First-principles data

## C_i near the SiO₂/4H-SiC(11̄00) interface, in amorphous SiO₂, 5.1 Å from interface 2, coordinated by 1 O and 1 Si in charge state +2 and by 1 O and 2 Si in charge state -2
HSE06 hybrid DFT results
remark: one site in one model; includes a wider rearrangement of the stack; the defect moves or rebonds away from this site; not converged with the cell's size; this method missed its lab check; includes rebonding
mass-weighted displacement ΔQ between the charge states (+2/0): 28.2 amu^½ Å

## monoclinic HfO₂ (space group P2₁/c), Mg_Hf–V_O pair, 3-fold Hf-coordinated O site, mean distance 2.08 Å, total magnetic moment 1 μB for q = +1 and 0 μB for q = 0
r2SCAN meta-GGA results
remark: one charge is never the lowest (negative U)
mass-weighted displacement ΔQ between the charge states (+1/0): 2.84 amu^½ Å
largest displacement of an atom between the charge states (+1/0): 0.22 Å

## alpha-Al₂O₃ (space group R3̄c), point defect Ptᵢ, total spin moment of 0 μB in the +2 charge state and 1 μB in the +1 charge state
HSE06 hybrid DFT results
mass-weighted displacement ΔQ between the charge states (+2/+1): 6.32 amu^½ Å
largest displacement of an atom between the charge states (+2/+1): 0.39 Å

## zinc blende GaP, point defect Ti_Ga, total spin moment of 0 μB in the +1 charge state and 1 μB in the 0 charge state
HSE06 hybrid DFT results
mass-weighted displacement ΔQ between the charge states (+1/0): 1.18 amu^½ Å
largest displacement of an atom between the charge states (+1/0): 0.05 Å

## alpha-quartz SiO₂ (space group P3₂21), V_O–Hᵢ pair, spin magnetic moments of 1 and 0 μB in charge states 0 and -1, respectively, metastable in charge state 0
r2SCAN meta-GGA results
remark: one charge is never the lowest (negative U)
mass-weighted displacement ΔQ between the charge states (0/-1): 8.38 amu^½ Å
largest displacement of an atom between the charge states (0/-1): 1.51 Å

## an O vacancy near the interface of HfO2 on In-terminated InP(001), 1.2 Å into the amorphous HfO2 from interface 1, the upper cation-terminated (001) face of InP against HfO2, at a site bonded to 2 Hf + 1 In
HSE06 hybrid DFT results
remark: one site in one model; a nearby site is lower; a lower state of another sort isn't counted; a lower structure may be missing; this method missed its lab check; includes rebonding
mass-weighted displacement ΔQ between the charge states (+2/0): 23.8 amu^½ Å

## rutile TiO₂ (space group P4₂/mnm), point defect Re_Ti, spin magnetic moments of 2 and 3 μB in charge states +1 and 0, respectively, metastable in charge state +1
DD-r2SCAN results
remark: depends on the cell's size
mass-weighted displacement ΔQ between the charge states (+1/0): 1.84 amu^½ Å
largest displacement of an atom between the charge states (+1/0): 0.08 Å

## wurtzite AlN (space group P6₃mc), B_Al–V_N pair, total spin moment of 1 μB in the +2 charge state and 0 μB in the +1 charge state
HSE06 hybrid DFT results
mass-weighted displacement ΔQ between the charge states (+2/+1): 2.40 amu^½ Å
largest displacement of an atom between the charge states (+2/+1): 0.35 Å

## O vacancy near the interface of HfO₂/SiO₂ on the (110) surface of Si, interface 2 (first one between SiO₂ and HfO₂), 0.3 Å into a-SiO₂, site with bonds to 1 Hf and 1 Si
HSE06 hybrid DFT results
remark: one site in one model; one charge is only metastable; includes a wider rearrangement of the stack; not converged with the cell's size; this method missed its lab check; includes rebonding
mass-weighted displacement ΔQ between the charge states (+2/+1): 13.5 amu^½ Å

## O interstitial near the amorphous Al₂O₃/amorphous In₃GaZn₂O₈ interface, d = 2.9 Å from interface 2 (a-Al₂O₃ side), Al_2In_1 neighbour shell at q = +2, Al_2Zn_1 at q = -2
HSE06 hybrid DFT results
remark: one site in one model; includes a wider rearrangement of the stack; the defect moves or rebonds away from this site; its depth differs with its charge; this method missed its lab check; includes rebonding
mass-weighted displacement ΔQ between the charge states (+2/+1): 9.7 amu^½ Å

## beta-Si3N4 (space group P63/m), Ti on Si's site next to a vacancy of N, on the N site with 3 Si neighbours at a mean 1.74 Å, net spin 1 μB at charge -2 and 2 μB at charge -3
r2SCAN meta-GGA results
remark: the spin is unsure
mass-weighted displacement ΔQ between the charge states (-2/-3): 1.31 amu^½ Å
largest displacement of an atom between the charge states (-2/-3): 0.12 Å

## monoclinic Ga₂O₃, point defect Oᵢ, spin magnetic moments of 1 and 0 μB in charge states -1 and -2, respectively, metastable in charge state -2
HISS results
remark: one charge is never the lowest (negative U)
mass-weighted displacement ΔQ between the charge states (-1/-2): 6.60 amu^½ Å
largest displacement of an atom between the charge states (-1/-2): 0.83 Å